Computed values

Task: estimate the PBEsol result for HfV2O6 (C2).
Answer: ΔHf -2.64 eV per atom

Q: What does LDA give for ordered Ta0.5Nb1.5AsN (Pmm2)?
A: The ΔHf is -0.91 eV per atom.

Task: estimate the PBE result for HgZn3Se4 (P3m1).
Answer: ΔHf -0.56 eV per atom

Task: estimate the PBEsol result for In3Al4P3As4 (R3m).
Answer: ΔHf -0.33 eV per atom

Task: estimate the r²SCAN result for LaAg2 (P6/mmm).
Answer: ΔHf -0.29 eV per atom

Q: What does PBE+D3(BJ) give for W3NbSe2Te6 (Pm)?
A: The ΔHf is -0.25 eV per atom.

Q: What does vdW-DF-cx give for rhombohedral LaAlO3 (R-3c)?
A: The ΔHf is -3.56 eV per atom.
Measurements on it find a formation enthalpy of -1801.6 kJ/mol (perovskite, 298 K).

Task: estimate the PBE result for NaCu3Ru2S6 (C2/m).
Answer: ΔHf -0.29 eV per atom